DFT results

At the r2SCAN level, an O atom (bonded to 2 In and 1 Ga; 2.51 Å from the defect) at an O vacancy (charge +2; the missing O was bonded to 2 In and 1 Zn; nearest metals Zn at 1.9 Å, In at 1.9 Å, In at 2.3 Å, In at 3.1 Å and In at 3.2 Å) in amorphous In-Ga-Zn oxide (In:Ga:Zn = 4:1:1) (remark: not checked against measurements; a learned potential made the glass; without the cell's charged background, about 0.2 eV higher per unit of positive charge; with the core hole its sign may differ) shows an initial-state contribution to the O 1s binding energy shift from the average over O atoms in the defect-free film of 0.00 eV and an initial-state contribution to the O 1s binding energy shift, referenced to the same atom with no defect present of 0.17 eV.